Simulation summary

wurtzite GaN in P6_3mc, hexagonal, pair made of P at the N position and F at the N position (PN–FN), charge +1, spin 1/2, about C1 symmetry, nucleus: Ga with 3 N at 1.94 Å and 1 P at 2.25 Å, 3.6 Å from the atom with the most spin by HSE06 (remark: this charge is never the stable one) -> quadrupole coupling eQVzz/h of ⁶⁹Ga 5.23 MHz, field-gradient asymmetry η 0.36, net spin on the atom (in its Voronoi cell) 0.009 electrons, net s spin on the atom (in its PAW sphere) 0.002 electrons, net p spin on the atom (in its PAW sphere) 0.003 electrons, net d spin on the atom (in its PAW sphere) 0.001 electrons
beta-Ga2O3 in C2/m, Mg on Ga's site next to Sn on Ga's site, charge +1, spin 1/2, on the Ga site with 6 O at a mean 2.00 Å and the Ga site with 6 O at a mean 2.00 Å, about C1 symmetry, nucleus: Ga with 4 O at 1.81 to 1.92 Å, 1.92 Å from the atom with the most spin by DD-PBE0 on HSE06 geometries -> quadrupole coupling eQVzz/h of ⁶⁹Ga 34.9 MHz, net spin on the atom (in its Voronoi cell) -0.005 electrons